Simulation summary

[LDA] MoV2O6 (P-31m): net magnetization = 0.37 μ_B/atom
[PBEsol+U] CrTlF6 (R-3): net magnetization = 0.38 μ_B/atom
[LDA] NpS (Fm-3m): net magnetization = 1.84 μ_B/atom
[LDA] Co4RhNb (F-43m), tetrahedral spin order: net magnetization = 0.00 μ_B/atom
[SCAN0] Mn2HfCa3O9 (P-3m1): net magnetization = 0.00 μ_B/atom
[HSE12s] MnCs2Cl5Br (I4mm), ++− spin pattern: net magnetization = 0.11 μ_B/atom
[vdW-DF2] VSn2S4Se2 (P-3m1): net magnetization = 0.11 μ_B/atom
[HSE06] antiperovskite Co3FeN: net magnetization = 1.60 μ_B/atom
[PBEsol] CrCs2F2I4 (I4/mmm): net magnetization = 0.26 μ_B/atom
[vdW-DF-cx] CoMoWTi (Imm2), at the lattice parameters of TiNbMoCo: net magnetization = 0.30 μ_B/atom
[BEEF-vdW] GaCo6MgC2 (Fm-3m): net magnetization = 0.11 μ_B/atom
[PBEsol] cubic CoO (Fm-3m), (110) plane strained biaxially by +0.8% (remark: not the ground state): net magnetization = 1.33 μ_B/atom